DFT results

Sr3Al2Ge2 (space group Immm)
functional: DFT-HSE06
density of states within about 0.2 eV of the Fermi level: 0.227 states/eV per atom

CaV2O6 (space group C2/c)
functional: DFT-r2SCAN
calculated smallest direct gap: 3.546 eV

La5Rh2Au (space group Fmmm), neutral Au_La (site 1 of 3), 32 atoms per supercell, pure elements as reference
functional: SOGGA
remark: doubtful: it includes the strain energy of another functional's geometry
defect formation energy: -1.14 eV

Mn2CoAl (space group F-43m)
functional: PBEsol+DMFT
largest lasting moment of a d shell in the paramagnet: 3.158 μB
largest instantaneous moment of a d shell: 3.415 μB

Mn2FeB2 (space group P4/mbm)
functional: DFT-r2SCAN
remark: doubtful
energy of formation: -0.35 eV/atom

TaFeB4 (space group P6/mmm), (11-20) surface, 9.3 Å film
functional: r2SCAN+rVV10
remark: doubtful: the cells may be in different spin or electronic states, so their differences needn't come from the stated change
density of states within about 0.2 eV of the Fermi level: 0.462 states/eV per atom

Zn2WO4 (space group C2/c)
functional: WC
remark: doubtful: it includes the strain energy of another functional's geometry
energy of formation: -1.65 eV/atom

Na2ZnO2 (space group P2_1/c), neutral V_Na (site 2 of 2), 40 atoms per supercell, pure elements as reference
functional: DFT-PBEsol
defect formation energy: 2.86 eV

CsRbK4Br6 (space group C2/m)
functional: DFT-HSE06
remark: doubtful: it includes the strain energy of another functional's geometry
energy of mixing from CsK2Br3 and RbK2Br3 in the P-3m1 structure: 1.446 meV/atom

(0001)-oriented Mg3BN3 surface (space group P6_3/m), film thickness 4.5 Å
functional: PBEsol+D3(BJ)
remark: doubtful: it includes the strain energy of another functional's geometry
surface energy: 1.30 J/m2

Y3PdNiCuAl3 (space group P3), neutral V_Y, 27-atom simulation cell
functional: DFT-HSE06
density of states within about 0.4 eV of the Fermi level: 0.536 states/eV per atom

Ba4Cu4Co2O4Se3S (space group Amm2)
functional: DFT-PBEsol
volume: 17.2 Å³/atom

La2Ni2Zn (space group Immm), neutral V_Zn, 30-atom simulation cell
functional: DFT-HSE06
density of states within about 0.4 eV of the Fermi level: 0.589 states/eV per atom

NpCuPO (space group P4/nmm), neutral O vacancy, 32-atom cell
functional: DFT (LDA)
density of states within about 0.4 eV of the Fermi level: 1.294 states/eV per atom
spin polarisation near the Fermi level: 90.82 %
net spin moment of the cell: 26.16 μB
largest spin moment on one atom: 2.698 μB

Cu4In3GaO8 (space group P2/m), neutral In_i, 32 atoms per supercell, pure elements as reference
functional: DFT-PBEsol
defect formation energy: 2.51 eV

(010)-oriented MgTl2Cl4 surface (space group C2/m), film thickness 9.5 Å
functional: vdW-DF-C09
ionization energy: 6.38 eV